Task: estimate the r2SCAN+rVV10 result for Hf0.5Zr0.5O2 (polar orthorhombic Pca2₁) doped with Mg on 3.12% of the cation sublattice and charge-balanced by vacancies on 1.56% of O sites ((001) film at 0% biaxial strain, one quasi-random Zr16Hf15MgO63 cell).
Answer: average Bader charge of Mg 1.77 e, average Bader charge of Hf 2.73 e, average Bader charge of Zr 2.69 e and average Bader charge of O -1.36 e

Task: estimate the r2SCAN+rVV10 result for Mg-doped wurtzite ZnO with Mg on 66.7% of cation sites ((0001) film at +1% biaxial strain, one quasi-random Mg32Zn16O48 cell).
Answer: average Bader charge of Mg 1.73 e, average Bader charge of Zn 1.27 e and average Bader charge of O -1.58 e

Task: estimate the r2SCAN+rVV10 result for the tetragonal (P42/nmc) phase of HfO2 doped with Mg on 3.12% of cation sites, with 1.56% of the O sites vacant for charge compensation (clamped to the polar phase's (111) plane at -1% biaxial strain, in its own lowest orientation, one quasi-random Hf31MgO63 cell) (remark: the tetragonal cell is distorted, and is tetragonal only on average).
Answer: average Bader charge of Mg 1.77 e, average Bader charge of Hf 2.73 e and average Bader charge of O -1.37 e

Q: What does r2SCAN+rVV10 give for Hf0.5Zr0.5O2:(Mg,W) in the polar Pca2₁ phase, on 3.12% and 3.12% of cation sites respectively (stress-free, one quasi-random Hf15Zr15MgWO64 cell)?
A: The average Bader charge of Mg is 1.78 e, the average Bader charge of Hf is 2.73 e, the average Bader charge of Zr is 2.69 e, the average Bader charge of W is 3.14 e and the average Bader charge of O is -1.35 e.